crystal	case	functional	remark	result
amorphous MoO3 with 4.1 OH per nm² (a model of molybdenum's native oxide), carrying the product of O-H* + Ru(acac)2(CO)2 → O-Ru(acac)(CO)2* + Hacac	H2 adsorbed, supercell area of 1.46 nm²	optB88-vdW//r2SCAN+rVV10	not checked against measurements; one patch of a glass that a learned potential made; the precursor's own reaction is doubtful	molecular E_ads, negative for exothermic adsorption -0.06 eV
Si-H-terminated α-cristobalite SiO₂(101) (4.9 groups/nm²)	reaction Ru(PhEt)(Et-chd) → RuC16H22(H)* (in which its Ru-C bond parts, with what it took from the surface in brackets; Ru(PhEt)(Et-chd) = (1-ethyl-1,4-cyclohexadiene)(ethylbenzene)ruthenium), cell footprint 1.63 nm², gas pressure set to 10 Pa	transition-state theory on optB88-vdW//r2SCAN+rVV10	r2SCAN+rVV10 missed its lab check on sticking probabilities; a lower path may exist; the product can fall back, so it assumes a further step that takes 1 s; with estimated vibrations	log10 of the net rate per site in s⁻¹ at 150 °C, ignoring competing reactions -9.1; log10 of the net rate per site in s⁻¹ at 250 °C, ignoring competing reactions -7.5; log10 of the net rate per site in s⁻¹ at 350 °C, ignoring competing reactions -7.7; log10 of the net rate per site in s⁻¹ at 450 °C, ignoring competing reactions -8.5
bare Mo(110)	reaction MoCl5 → MoCl4* + Cl* at a full inhibitor layer of octylphosphonic acid (bound by OctPO3H2 → PC8H18O3* + ½ H2; 5.9 per nm²), 1.54 nm² cell	r2SCAN+rVV10	not checked against measurements; from a constrained structure, not a true saddle; the adsorbed precursor is ionized, so this holds only at about one per cell	activation barrier from the adsorbed state 8.04 eV
Si₀.₅Ge₀.₅(100) with Si-OH and Ge-H on every dimer, zigzagging between the two sides of the row	reaction O-[C3H9Si]* + MoCl5 → O-MoCl4* + [C3H9Si]Cl at a full inhibitor layer of (dimethylamino)trimethylsilane (bound by SiMe3(NMe2) + H* → SiC3H9* + C2H7N; 3.3 per nm²), supercell area of 1.22 nm²	rev-vdW-DF2//r2SCAN+rVV10	not checked against measurements; a higher saddle may lie on the way; an electron may have moved between the precursor and the surface; from a constrained structure, not a true saddle; one random arrangement of the alloy	transition-state energy relative to the separated reactants 3.10 eV; activation barrier from the adsorbed state 3.79 eV
bare Ru(0001)	reaction C3H4F3S* → C3H4F3* + S* at a full inhibitor layer of CF3C2H4SH (bound by CF3C2H4SH → C3H4SF3* + ½ H2; 5.7 per nm²), 1.57 nm² cell	r2SCAN+rVV10	-	d_TS(S–C) of the bond cleaved in the reaction 2.39 Å; minimum possible magnitude of the transition state's imaginary frequency 183 1/cm; zero-point energy (ZPE) correction to the activation barrier -0.07 eV
pristine TiN(100)	reaction GaMe3 → GaMe2* + Me* (GaMe3 = trimethylgallium) at a full inhibitor layer of aniline (bound by aniline → C6H6N* + ½ H2; 4.5 per nm²), supercell area of 1.78 nm²	optB88-vdW//r2SCAN+rVV10	not checked against measurements; from a constrained structure, not a true saddle	transition-state energy relative to the separated reactants 1.83 eV; activation barrier from the adsorbed state 2.37 eV; E_TS(inhibited) − E_TS(uninhibited), each at its best site 1.89 eV
amorphous WO₃ surface bearing 4.1 OH groups per square nanometer, a model of the native oxide on W metal	reaction O-H* + Mo(NMe2)4 → O-Mo(NMe2)3* + HNMe2 (Mo(NMe2)4 = tetrakis(dimethylamido)molybdenum), supercell area of 1.46 nm²	rev-vdW-DF2//r2SCAN+rVV10	r2SCAN+rVV10 missed its lab check on barriers; a lower path may exist; one patch of a glass that a learned potential made	activation barrier from the adsorbed state 0.18 eV; transition-state energy relative to the separated reactants -1.66 eV
amorphous HfO₂ with 6.7 OH/nm²	reaction SiCl4 → SiCl3* + Cl*, supercell area of 1.19 nm²	ωB97M-V//r2SCAN+rVV10	not checked against measurements; one patch of a glass that a learned potential made	reaction energy before product desorption, relative to the separated reactants -1.24 eV